Crystal & Symmetry & Case & Functional & Remark & Result \\
\hline
magnesium dicarbide & P4$_{2}$/mnm & Be$_{\mathrm{C}}$ defect, 1 in every 32 substituted & GW (G0W0 from r2SCAN) & - & theoretical widest gap near the Fermi level 3.107 eV; theoretical gap between filled and empty levels 3.107 eV \\
copper manganese iron oxide (CuMnFe$_{4}$O$_{8}$) & F$\bar{4}$3m & neutral Mn$_{\mathrm{Fe}}$ defect, 28-atom supercell & HSE06 hybrid DFT & doubtful & net spin moment of the cell 47 μB; largest spin moment on one atom 4.560 μB \\
PbVAsO$_{6}$ & P312 & (11$\bar{2}$0)-oriented surface, 5.0 Å slab & HISS+SOC & - & theoretical band gap 4.51 eV \\
Mg$_{2}$Au$_{3}$Bi intermetallic & P4/mmm & (101)-oriented surface, 15.8 Å slab & HSE06 hybrid DFT & - & work function 3.85 eV \\